Computed values

- IrCo₂Pt (space group R3̄m, No. 166), (112̄0) surface plane, 5.3 Å film: DFT-PBEsol work function 4.98 eV
- CsVP₂S₇ (space group C2, No. 5), neutral vacancy on the S sublattice (site 4 of 4), 33-atom cell, from the pure elements: DFT-r2SCAN E_form 1.36 eV
- ordered Ba₀.₅Ca₀.₅AuAs (space group P3̄m1, No. 164), neutral vacancy on the Au sublattice, 24-atom cell: DFT-r2SCAN average nearest-neighbor outward relaxation at the defect site -0.060 angstrom, maximum atomic displacement in the host lattice 0.103 angstrom
- LiSnBr₃ (space group Cmc2₁, No. 36), atomically thin sheet, 2 layers: r²SCAN+rVV10 cleavage energy E_cl 0.18 J/m2
- Ti₃GaN (space group R3̄m, No. 166): TASK average DOS within approximately ±0.4 eV of the Fermi level 0.969 states/eV per atom
- Ga₃PAs₂ (space group Cc, No. 9), (010) surface plane, 17.8 Å film: DFT-HSE06 surface energy γ 0.76 J/m2
- ordered Mg₀.₈₇₅Zn₀.₁₂₅Se₀.₁₂₅Te₀.₈₇₅ (space group Pmm2, No. 25): DFT-PBEsol polycrystalline P-wave velocity 3.764 km/s, v_t (polycrystal) 1.817 km/s, elastic Debye temperature θ_D 192.2 K
- TiRuPtAl (space group P4mm, No. 99): MS1 average DOS within approximately ±0.2 eV of the Fermi level 0.395 states/eV per atom, mean magnitude of the group velocity on the Fermi surface 3.947 10⁵ m/s
- ordered SrTa₀.₅Nb₀.₅O₃ (space group Fm3̄m, No. 225): DFT (LDA) heat of formation -3.24 eV per atom
- YPd₄Sb₂ (space group P4₂/mnm, No. 136): DFT-r2SCAN heat of formation -0.74 eV per atom
- MgCoF₄ (space group Cmmm, No. 65), under +1% of biaxial strain in the (001) plane ({001} on the underlying tetragonal axes): WC maximum site-projected spin moment 2.628 Bohr magnetons
- V₈Au (space group I4/mmm, No. 139), (100) surface plane, 4.4 Å film: DFT-r2SCAN surface energy γ 3.04 J/m2
- V₄AgGaC₂ (space group P6̄m2, No. 187), (112̄0) surface plane, 4.3 Å film: DFT-r2SCAN work function 4.03 eV
- SrMg₂Ag₄ (space group I4/mmm, No. 139), (100) surface plane, 7.2 Å film: DFT-r2SCAN average nearest-neighbor distance ⟨d_NN⟩ 2.837 angstrom, slab thickness between the outermost nuclei 6.075 angstrom, shortest nearest-neighbor distance 2.751 angstrom
- Y₃RhSi₃ (space group P1̄, No. 2), neutral vacancy on the Si sublattice (next to 3 Rh, 1 Si and 5 Y), 28-atom cell: DFT-r2SCAN average DOS within approximately ±0.4 eV of the Fermi level 0.554 states/eV per atom
- ScZn₃AlO₆ (space group R3m, No. 160), neutral Al on the Zn site (site 2 of 3), 33-atom cell: optB88-vdW computed maximum gap around the Fermi energy 2.379 eV, computed ε(lowest unoccupied) − ε(highest occupied) 0.000 eV
- Ti3Mo3Ge2Si (space group P31m), neutral Ge vacancy, 27-atom cell: DFT-r2SCAN average DOS within approximately ±0.4 eV of the Fermi level 0.674 states/eV per atom
- Hf2Ti2VN5 (space group R-3m): HSE12 average DOS within approximately ±0.4 eV of the Fermi level 0.344 states/eV per atom
- ordered InP₀.₂₅Sb₀.₇₅ (space group R3m, No. 160), (112̄0) surface plane, 4.5 Å film: DFT-r2SCAN electron affinity χ 3.65 eV
- Mn₂Fe₃Co₂, film, in (110) orientation,, about 11 Å thick (on the ordered crystal's own axes), with Ni for the outermost Co: EV93 computed E_g 0.00 eV
- MnPd6Al (space group P4/mmm), neutral Pd vacancy (next to 4 Mn and 8 Pd), 32-atom cell: DFT-r2SCAN average nearest-neighbor outward relaxation at the defect site -0.033 angstrom, maximum atomic displacement in the host lattice 0.043 angstrom
- Rh₃Pt (space group P6₃/mmc, No. 194), (0001) surface plane, 6.6 Å film: DFT (LDA) average DOS within approximately ±0.2 eV of the Fermi level 1.922 states/eV per atom
- Hf₄C₃O (space group Cmmm, No. 65), substitutional Si on the C site (site 1 of 2), 1 in 12: DFT-r2SCAN lattice constant a 6.608 angstrom, lattice constant b 9.311 angstrom, lattice constant c 3.303 angstrom, average bond length at the dopant site (6 nearest neighbors) 2.433 angstrom, per-atom volume change ΔV/V_0 3.165 %
- Hf₂CoSi₂ (space group C2/m, No. 12), (010) surface plane, 3.8 Å film: EV93 computed E_g 0.00 eV
- AuSnBi₂ (space group Pmmn, No. 59), (100) surface plane, 7.8 Å film: PBEsol+D3(BJ) (remark: doubtful) average DOS within approximately ±0.2 eV of the Fermi level 0.588 states/eV per atom
- CsMgBr3 (space group P63/mmc), (10-10) surface, 19.6 Å film: PBEsol+D3(BJ) valence band maximum below the vacuum level 5.62 eV
- Au₈Sb (space group I4/mmm, No. 139), (110) surface plane, 12.6 Å film: DFT-r2SCAN surface energy γ 1.08 J/m2
- Zr₄Co (space group Ibam, No. 72), (010) surface plane, 12.6 Å film: DFT-PBEsol surface energy γ 1.58 J/m2
- Pd₃Te (space group I4̄, No. 82): MACE-MPA-0 (machine-learned potential) (remark: without LO-TO splitting) highest phonon wavenumber at q = 0 (without LO–TO splitting) 174 cm⁻¹
- Hf2Zr2TaS10 (space group P-3m1), neutral Zr vacancy, 45-atom cell: HSE06+D3(BJ) average DOS within approximately ±0.4 eV of the Fermi level 0.297 states/eV per atom
- Ra2ScSbO6 (space group Fm-3m): DFT-r2SCAN heat of formation -2.91 eV per atom
- KHSe₃ (space group P1̄, No. 2), (001) surface plane, 18.9 Å film: TASK valence band maximum below the vacuum level 4.99 eV